DFT results

Formula & Case & Functional & Remark & Si 2p3/2 core-electron binding energy (CEBE) from EF on a scale anchored to one measured line [eV] & Si 2p3/2 core-level shift with respect to the substrate line [eV] \\
\hline
clean NiSi(010) (Pnma setting, b the shortest axis) & Si atom (bonded to H and 3 C) of intact adsorbed SiHMe3, 0.89 nm⁻² coverage & RPBE ΔSCF on r2SCAN+rVV10 geometries & its lab check passed, but had no case like this; the thin slab distorts; the surface is metastable, as it has a lower form & 100.44 & 0.77 \\